| compound | space group | functional | partial DOS of Ca 3d states at EF per eV and Ca atom | partial DOS of Y 4d states at EF per eV and Y atom | partial DOS of Al 3p states at EF per eV and Al atom |
|---|---|---|---|---|---|
| Ca3YAl8 | P3m1 | DFT-r2SCAN | 0.47 | 0.90 | 0.34 |